Simulation summary

compound	space group	theory	remark	energy of mixing from GeSb2STe3 and SnSb2STe3 in the R3m structure [meV/atom]
Sn2GeSb6S3Te9	Cm	optB88-vdW	doubtful: it includes the strain energy of another functional's geometry	0.052